{"compound": "amorphous SiO2 film surface with an areal OH density of 4.1/nm²", "system": "reaction Mo(CO)6 → Mo(CO)5* + CO, A = 1.45 nm² per cell", "method": "rev-vdW-DF2//r2SCAN+rVV10", "remark": "r2SCAN+rVV10 missed its lab check on barriers; one patch of a glass that a learned potential made; the slab has a lower form", "activation barrier (from the adsorbed state) [eV]": 1.16, "transition-state energy (relative to the separated reactants) [eV]": 0.52}
{"compound": "bare (001) face of TiSi2 in the C54 structure (Strukturbericht notation)", "system": "reaction [C6H6N]* + MoO2Cl2 → Cl* + [C6H6N]MoO2Cl* at a full inhibitor layer of aniline (bound by aniline → C6H6N* + H*; 4.5 per nm²), A = 1.57 nm² per cell", "method": "optB88-vdW//r2SCAN+rVV10", "remark": "not checked against measurements; from a constrained structure, not a true saddle; the slab has a lower form; the top may be a constrained point on the way into the layer", "transition-state energy (relative to the separated reactants) [eV]": 0.64}
{"compound": "gas-phase reaction Ge(NMe2)(OH)3 → Ge(NMe2)(OH)2 + OH", "method": "a collision-limit estimate on PBE0-D3(BJ)", "remark": "not checked against measurements", "log10 of an upper bound on the high-pressure rate constant in s⁻¹ (200 °C)": -27.1, "log10 of an upper bound on the high-pressure rate constant in s⁻¹ (300 °C)": -19.2, "log10 of an upper bound on the high-pressure rate constant in s⁻¹ (400 °C)": -13.7}
{"compound": "cation-deficient wurtzite Al0.67Sc0.33N with 6.25% of cation sites vacant to compensate Si on 18.8% of cation sites", "system": "zero external stress, random alloy modelled by one Al20Sc16Si9N48 SQS, no domain walls", "method": "r2SCAN meta-GGA", "remark": "the same calculation in r2SCAN+rVV10 missed its lab check", "piezoelectric constant d33 [pm/V]": 21.1, "piezoelectric constant d31 [pm/V]": -7.1, "piezoelectric constant d15 [pm/V]": -1.8, "piezoelectric constant d33,f of a clamped film (along c) [pm/V]": 12.63}
{"compound": "a free-standing (100) film of 6 cation layers cut from non-polar orthorhombic (Pbcn) Hf0.5Zr0.5O2", "system": "indexed on a 4.9 × 5.7 × 5.2 Å cell, Hf and Zr in alternate planes, at -1.5% biaxial strain, bare", "method": "r2SCAN+rVV10", "remark": "not checked against measurements; it may have no barrier to the lower form; only metastable; the k-mesh can miss a band edge", "ionisation energy (face with the higher vacuum level) [eV]": 7.71, "ionisation energy (face with the lower vacuum level) [eV]": 7.27, "electron affinity (face with the higher vacuum level) [eV]": 3.63, "electron affinity (face with the lower vacuum level) [eV]": 3.19, "calculated band gap (counting any surface states) [eV]": 4.1}
{"compound": "IrO_ads → Ir_ads + O_ads on the (111) surface of iridium", "method": "harmonic transition-state theory on optB88-vdW//rev-vdW-DF2", "remark": "the same calculation in rev-vdW-DF2 missed its lab check on barriers; a much lower path may exist", "log10 of the forward rate constant in s⁻¹ (200 °C)": -5.4, "log10 of the forward rate constant in s⁻¹ (300 °C)": -2.3, "log10 of the forward rate constant in s⁻¹ (400 °C)": -0.1, "log10 of the backward rate constant in s⁻¹ (300 °C, per site at unit coverages)": 6.8}
{"compound": "gas-phase reaction PtI4 → PtI3 + I", "method": "r2SCAN-D4//PBE0-D3(BJ)", "remark": "not checked against measurements; the program warned about an electronic state; a species has a lower, rearranged form", "bond dissociation enthalpy at 298 K [kJ/mol]": 145.3}
{"compound": "bare monoclinic HfO2(001)", "system": "ordered monolayer of the phosphonic acid C18H39O3P (R-PO(OH)2 → RPO3H* + H*, R = octadecyl, H* on a surface anion), 2.53 molecules per nm², 2 per cell", "method": "rev-vdW-DF2", "remark": "this kind of calculation missed its lab check; such changes were mostly too negative; protons moved, so the layer isn't quite the equation's product; includes a rearrangement of the surface", "change in work function on coating (the step in the vacuum level, with no band bending) [eV]": -1.19}
{"compound": "H-covered Si(100)-p(2×1) with all dimers doubly occupied (one H per dimer Si)", "system": "Hf atom (in C3H9HfO3; bonded to 3 O, and to Si of the surface) of the adsorbed product of the step Si-H* + Hf(OMe)4 → Si-Hf(OMe)3* + MeOH, surface concentration Γ = 0.85 nm⁻²", "method": "r2SCAN ΔSCF on r2SCAN+rVV10 geometries", "remark": "not checked against measurements; the product may have lower forms; less sure for a transition metal in a compound", "initial-state part of the Hf 4f7/2 shift (relative to Hf bonded to 4 O in gaseous Hf(OMe)4) [eV]": 1.14}
{"compound": "amorphous InGaZnO4 (cooled at 270 K/ps)", "system": "O atom (bonded to 2 In and 1 Zn; to 2 In and 2 Zn without the defect; 3.41 Å from the defect) at an O vacancy holding two H (charge +2; as one H on metal and a hydroxyl; the missing O was bonded to 1 In, 1 Ga and 2 Zn; nearest metals Ga at 1.8 Å, Zn at 2.1 Å, In at 2.3 Å, Zn at 2.5 Å and Zn at 3.3 Å)", "method": "LAK on r2SCAN geometries", "remark": "such values missed their lab check; a learned potential made the glass", "quadrupole coupling C_Q of ¹⁷O [MHz]": 4.10}
{"compound": "one Ni atom on defect-free freestanding single-layer 1T-HfSe2", "method": "rev-vdW-DF2 on r2SCAN+rVV10 geometries", "remark": "not checked against measurements; may not be converged", "barrier to pass through the sheet from where it lands [eV]": 1.54}
{"compound": "clean NiSi(010) (Pnma setting, b the shortest axis)", "system": "F atom (bonded to Si of the surface) of reacted BF3 (split into BF2 (on Si) and F (on Si)), surface concentration Γ = 0.89 nm⁻²", "method": "RPBE ΔSCF on r2SCAN+rVV10 geometries", "remark": "not checked against measurements; the thin slab distorts; the surface is metastable, as it has a lower form; other products may be lower", "core-level F 1s binding-energy shift (relative to F bonded to B in gaseous BF3, after adding the adsorbate-free surface's work function) [eV]": -5.10}
{"compound": "thermal ALD of Ru on Ru(0001) from Ru(dmpd)2, then chd", "system": "doses: 10 Pa for 2 s then 100 Pa for 10 s, with 5 s purges, chd: 1,3-cyclohexadiene, dmpd: 2,4-dimethylpentadienyl", "method": "a mean-field microkinetic model on r2SCAN+rVV10//rev-vdW-DF2 (worse than guessing on published processes)", "remark": "this model missed its lab check; the model has no sink for the precursor's carbon, so any that stays limits growth; no growth of Ru, with solid C favoured; that may be false, as this functional puts deposition too far uphill", "net Ru growth per cycle (100 °C) [atoms/nm²]": 0.059, "net Ru growth per cycle (200 °C) [atoms/nm²]": 0.00, "net Ru growth per cycle (300 °C) [atoms/nm²]": 0.00, "net Ru growth per cycle (400 °C) [atoms/nm²]": 0.00}
{"compound": "hydroxylated α-Al2O3(0001) surface (15.3 bridging OH nm⁻²)", "system": "reaction O-H* + BCl3 → O-BCl2* + HCl (first ligand exchange), A = 1.37 nm² per surface cell", "method": "r2SCAN+rVV10", "zero-point correction to the activation barrier (from the adsorbed state) [eV]": -0.11, "zero-point correction to the transition-state energy (relative to the separated reactants) [eV]": -0.10, "zero-point correction to the adsorption energy before reaction [eV]": 0.01}
{"compound": "gaseous AlClI⁺", "system": "singlet, cation of: chloroiodoaluminium", "method": "ωB97X-D3(BJ)", "zero-point energy [eV]": 0.079}
{"compound": "anion-substituted WZ ZnO ([Se] = 4.17% of anions)", "system": "fully relaxed Zn48O46Se2 supercell", "method": "r2SCAN+rVV10", "mean Bader charge of Zn [e]": 1.27, "mean Bader charge of O [e]": -1.29, "mean Bader charge of Se [e]": -0.90}